transition-state theory on r2SCAN+rVV10 run on amorphous Al2O3 film surface with an areal OH density of 7.2/nm², reaction O-H* + MoCl5 → O-MoCl4* + HCl at a full inhibitor layer of trichloro(propyl)silane (bound by Si(nPr)Cl3 + H* → SiC3H7Cl2* + HCl; 2.7 per nm²), supercell area 1.11 nm², p_gas = 10 Pa (remark: not checked against measurements; one patch of a glass that a learned potential made; the slab has a lower form; with estimated vibrations) finished: Arrhenius activation energy of the reaction from the adsorbed state (400 °C) = 1.26 eV, log10 of the prefactor of the reaction from the adsorbed state in s⁻¹ (400 °C) = 11.8, log10 of the rate constant of the reaction from the adsorbed state in s⁻¹ (400 °C) = 2.4, log10 of the reverse rate constant in s⁻¹ (400 °C) = 10.9, log10 of the reaction probability per collision (400 °C) = -9.0
transition-state theory on optB88-vdW//r2SCAN+rVV10 run on dried amorphous SiO2 surface exposing strained Si sites (free OH density 1.4 nm⁻²), reaction SiCl4 → SiCl3* + Cl* (opening one of the surface's Si-O bonds), supercell area 1.45 nm², p_gas = 10 Pa (remark: r2SCAN+rVV10 missed its lab check on sticking probabilities; one patch of a glass that a learned potential made; the slab has a lower form) finished: Arrhenius activation energy of the reaction from the adsorbed state (250 °C) = 0.76 eV, log10 of the rate constant of the reaction from the adsorbed state in s⁻¹ (250 °C) = 4.5, log10 of the reverse rate constant in s⁻¹ (250 °C) = -1.5, log10 of the forward rate per site in s⁻¹, ignoring the reverse reaction (250 °C) = -1.2
transition-state theory on r2SCAN+rVV10 run on clean W(110), reaction MoOCl4 → MoOCl3* + Cl* at a full inhibitor layer of aniline (bound by aniline → C6H6N* + ½ H2; 2.0 per nm²), supercell area 1.48 nm², p_gas = 10 Pa (remark: not checked against measurements; with estimated vibrations) finished: Arrhenius activation energy of the reaction from the adsorbed state (400 °C) = 0.56 eV, log10 of the prefactor of the reaction from the adsorbed state in s⁻¹ (400 °C) = 13.2, log10 of the rate constant of the reaction from the adsorbed state in s⁻¹ (400 °C) = 9.0, log10 of the reverse rate constant in s⁻¹ (400 °C) = 10.6, log10 of the forward rate per site in s⁻¹, ignoring the reverse reaction (400 °C) = 4.1
transition-state theory on HSE06-D3(BJ)//r2SCAN+rVV10 run on amorphous HfO2 film surface with an areal OH density of 6.7/nm², reaction O-H* + HfCp(NMe2)3 → O-Hf(C5H5)(NMe2)2* + HNMe2 (HfCp(NMe2)3 = (cyclopentadienyl)tris(dimethylamido)hafnium) at a full inhibitor layer of pivalic acid (bound by tBuCOOH + OH* → C5H9O2* + H2O; 3.3 per nm²), supercell area 1.19 nm², p_gas = 10 Pa (remark: not checked against measurements; a surface atom is drawn up, over an unknown barrier; an unconfirmed saddle; one patch of a glass that a learned potential made; with estimated vibrations) finished: Arrhenius activation energy of the reaction from the adsorbed state (250 °C) = 2.66 eV, log10 of the rate constant of the reaction from the adsorbed state in s⁻¹ (250 °C) = -17.6, log10 of the reverse rate constant in s⁻¹ (250 °C) = 7.5, log10 of the reaction probability per collision (250 °C) = -31.1
transition-state theory on rev-vdW-DF2//r2SCAN+rVV10 run on clean Ru(0001), reaction Ru(EtCp)2 → C14H17Ru* + H* (by C-H scission; Ru(EtCp)2 = bis(ethylcyclopentadienyl)ruthenium) at a full inhibitor layer of hexamethyldisilazane (bound by SiMe3(NHSiMe3) → Si2C6H18N* + ½ H2; 1.9 per nm²), supercell area 1.57 nm², p_gas = 10 Pa (remark: not checked against measurements; with estimated vibrations) finished: Arrhenius activation energy of the reaction from the adsorbed state (250 °C) = 0.78 eV, log10 of the rate constant of the reaction from the adsorbed state in s⁻¹ (250 °C) = 5.4, log10 of the reverse rate constant in s⁻¹ (250 °C) = 10.1, log10 of the reaction probability per collision (250 °C) = -7.9
transition-state theory on r2SCAN+rVV10 run on bare Cu(111), reaction Hf(NMe2)4 → C8H23HfN4* + H* (by C-H scission; Hf(NMe2)4 = tetrakis(dimethylamido)hafnium) at a full inhibitor layer of methanethiol (bound by MeSH → CH3S* + ½ H2; 6.1 per nm²), less one molecule per cell,, 1.48 nm² cell, gas at 10 Pa (remark: not checked against measurements; the inhibitors move aside, over an unknown barrier; with estimated vibrations) finished: Arrhenius activation energy of the reaction from the adsorbed state (250 °C) = 0.85 eV, log10 of the prefactor of the reaction from the adsorbed state in s⁻¹ (250 °C) = 13.1, log10 of the rate constant of the reaction from the adsorbed state in s⁻¹ (250 °C) = 4.9, log10 of the reaction probability per collision (250 °C) = -10.9
transition-state theory on optB88-vdW//r2SCAN+rVV10 run on clean TiN(100), reaction RuCp2 → C10H9Ru* + H* (by C-H scission, with the H going to the surface's N; RuCp2 = bis(cyclopentadienyl)ruthenium) at a full inhibitor layer of acetylacetone (enol) (bound by Hacac → C5H7O2* + ½ H2; 3.4 per nm²), less one molecule per cell,, supercell area 1.78 nm², p_gas = 10 Pa (remark: not checked against measurements; with estimated vibrations) finished: Arrhenius activation energy of the reaction from the adsorbed state (250 °C) = 2.33 eV, log10 of the rate constant of the reaction from the adsorbed state in s⁻¹ (250 °C) = -9.7, log10 of the reverse rate constant in s⁻¹ (250 °C) = 8.5, log10 of the forward rate per site in s⁻¹, ignoring the reverse reaction (250 °C) = -16.3
transition-state theory on r2SCAN+rVV10 run on amorphous Si3N4 with 4.3 NH2 and 4.3 NH per nm², reaction N-H* + MoCl5 → N-MoCl4* + HCl at a full inhibitor layer of 1,2,4-triazole (bound by triazole + NH2* → C2H2N3* + NH3; 3.4 per nm²), less one molecule per cell,, 1.16 nm² cell, gas at 10 Pa (remark: not checked against measurements; an unconfirmed saddle; its edge-sharing tetrahedra may be unusually reactive; one patch of a glass that a learned potential made; the slab has a lower form; with estimated vibrations) finished: Arrhenius activation energy of the reaction from the adsorbed state (400 °C) = 1.54 eV, log10 of the prefactor of the reaction from the adsorbed state in s⁻¹ (400 °C) = 13.2, log10 of the rate constant of the reaction from the adsorbed state in s⁻¹ (400 °C) = 1.7, log10 of the reverse rate constant in s⁻¹ (400 °C) = 11.0, log10 of the reaction probability per collision (400 °C) = -4.5
transition-state theory on rev-vdW-DF2//r2SCAN+rVV10 run on Si(100)-(2×1), with one H on each dimer atom, reaction BuSH → SBu* + H* (by S-H scission, opening one of the surface's Si-Si bonds; BuSH = butanethiol), 1.18 nm² cell, gas at 10 Pa (remark: this method missed its lab check on sticking probabilities) finished: Arrhenius activation energy of the reaction from the adsorbed state (250 °C) = 1.28 eV, log10 of the rate constant of the reaction from the adsorbed state in s⁻¹ (250 °C) = 0.0, log10 of the reverse rate constant in s⁻¹ (250 °C) = -3.7, log10 of the reaction probability per collision (250 °C) = -14.0
transition-state theory on HSE06-D3(BJ)//r2SCAN+rVV10 run on amorphous TiO2 with 4.1 OH per nm², reaction O-H* + MoO2Cl2 → O-MoO2Cl* + HCl at a full inhibitor layer of aniline (bound by aniline + OH* → C6H6N* + H2O; 2.7 per nm²), 1.46 nm² cell, gas at 10 Pa (remark: not checked against measurements; one patch of a glass that a learned potential made; with estimated vibrations) finished: Arrhenius activation energy of the reaction from the adsorbed state (400 °C) = 0.32 eV, log10 of the rate constant of the reaction from the adsorbed state in s⁻¹ (400 °C) = 10.8, log10 of the reverse rate constant in s⁻¹ (400 °C) = 12.1, Arrhenius activation energy of desorption of the gaseous product (400 °C) = 0.43 eV, log10 of the rate constant of desorption of the gaseous product in s⁻¹ (400 °C) = 11.8, log10 of the reaction probability per collision (400 °C) = 0.0